Calculated properties

orthorhombic strontium palladium oxide SrPdO2 (space group Cmme, no. 67) / r²SCAN / mean atoms-in-molecules (AIM) charge on Sr 1.59 e / mean atoms-in-molecules (AIM) charge on Pd 0.78 e / mean atoms-in-molecules (AIM) charge on O -1.19 e